{"formula": "AlB2-type NbB2", "case": "In atom occupying a Nb lattice site, on 1 of 8 sublattice sites", "xc": "TPSS", "electronic density of states near the Fermi level (within about 0.4 eV) [states/eV per atom]": 0.359}
{"formula": "ZrV2Te6", "sg": "C2/m", "case": "sheet, 2 layers", "xc": "MS0", "E_vac − E_F [eV]": 5.14}
{"formula": "P2S3", "sg": "Pnma", "xc": "rev-vdW-DF2", "harmonic mean of the directional hole effective masses [m0]": 0.639}
{"formula": "Y4AsPSe2", "sg": "P2/m, no. 10", "case": "neutral Y vacancy defect (next to 1 As, 2 P and 3 Se), supercell size: 32 atoms", "xc": "DFT-LDA", "electronic density of states near the Fermi level (within about 0.4 eV) [states/eV per atom]": 0.284}
{"formula": "ZrNbSi (010)", "sg": "Pnma, no. 62", "case": "7.2 Å thick film", "xc": "r2SCAN meta-GGA", "electronic density of states near the Fermi level (within about 0.2 eV) [states/eV per atom]": 0.760}
{"formula": "Pt6Ag5 (100)", "sg": "C2/m, no. 12", "case": "22.1 Å thick film", "xc": "DFT (PBEsol)", "surface energy [J/m2]": 1.95}
{"formula": "CeRh2B2C (100)", "sg": "I4/mmm, no. 139", "case": "3.8 Å thick film", "xc": "PET-OMat-S (machine-learned potential)", "surface energy [J/m2]": 1.67}
{"formula": "TiSe2 (001)", "sg": "Fd-3m, no. 227", "case": "5.0 Å thick film", "xc": "r2SCAN+SOC", "remark": "doubtful: it includes the strain energy of another functional's geometry", "surface energy [J/m2]": 0.37}
{"formula": "KVS2O8", "sg": "C2/m, no. 12", "case": "neutral O vacancy defect (site 3 of 3), pure-element reservoirs, 36-atom supercell", "xc": "DFT (PBEsol)", "E_form [eV]": 3.11}
{"formula": "CdHg7S4Se4", "sg": "Pm, no. 6", "case": "neutral S on the Se site (site 1 of 4), supercell size: 32 atoms", "xc": "HSE06 hybrid DFT", "calculated largest energy gap near the Fermi level [eV]": 0.245, "calculated ε(lowest unoccupied) − ε(highest occupied) [eV]": 0.245}
{"formula": "NaTaOCl4", "sg": "C2/m, no. 12", "case": "atomically thin sheet, 1-layer", "xc": "HSE06+D3", "electron affinity (EA) [eV]": 4.65}
{"formula": "CuSbSe", "sg": "Pnma, no. 62", "xc": "DFT (PBEsol)", "E_f [eV atom⁻¹]": -0.08}